* amorphous Nb76Ti24 oxide: r2SCAN with HSE06's shift (remark: a learned potential made the glass) theoretical Tauc band gap 4.159 eV, optical constant n at 633 nm 2.201
* a-Al2O3-HfO2-SiO2 (36.1 mol% Al2O3 and 15 mol% SiO2, balance HfO2): r2SCAN with HSE06's shift (remark: a learned potential made the glass) theoretical Tauc band gap 5.941 eV, optical constant n at 633 nm 1.822
* a-Al0.79Na0.21O1.29: r2SCAN with HSE06's shift (remark: a learned potential made the glass) theoretical Tauc band gap 5.240 eV, optical constant n at 633 nm 1.618
* a-Si0.55Ge0.45O2: r2SCAN with HSE06's shift (remark: a learned potential made the glass) theoretical Tauc band gap 5.909 eV, optical constant n at 633 nm 1.528
* a-La2O3-Ta2O5-TeO2 (14.1 mol% La2O3 and 14.1 mol% Ta2O5, balance TeO2): r2SCAN with HSE06's shift (remark: a learned potential made the glass) theoretical Tauc band gap 3.885 eV, optical constant n at 633 nm 2.097
* a-Al0.93Sr0.07OxNy (N/(N+O) = 0.3): r2SCAN with HSE06's shift (remark: a learned potential made the glass) theoretical Tauc band gap 4.436 eV, optical constant n at 633 nm 1.820
* a-La2O3-Al2O3-GeO2 (32.8 mol% La2O3 and 31.1 mol% Al2O3, balance GeO2): r2SCAN with HSE06's shift (remark: a learned potential made the glass) theoretical Tauc band gap 5.565 eV, optical constant n at 633 nm 1.834
* a-ZrO2-TiO2-La2O3-SrO (28.2 mol% TiO2, 13 mol% La2O3 and 12.4 mol% SrO, balance ZrO2): r2SCAN with HSE06's shift (remark: a learned potential made the glass) theoretical Tauc band gap 4.631 eV, optical constant n at 633 nm 2.103